| crystal | case | functional | remark | final-state term of ΔE$_B$(O 1s) relative to the substrate peak [eV] |
|---|---|---|---|---|
| hydroxylated wurtzite ZnO(0001) (5.6 bridging OH/nm²) | surface O atom (bonded to 2 Zn, and to In of the adsorbate; 0.2 Å above the adsorbate-free surface's top heavy atom) beside the adsorbed product of the step O-InMe2* + H2O → O-InMe(OH)* + CH4 (earlier: InMe3 binds at O-H and loses Me as CH4), 0.92 nm⁻² coverage | r2SCAN ΔSCF on r2SCAN+rVV10 geometries | its lab check passed, but had no case like this; the slab has an unscreened polarization field; the product may have lower forms | -0.02 |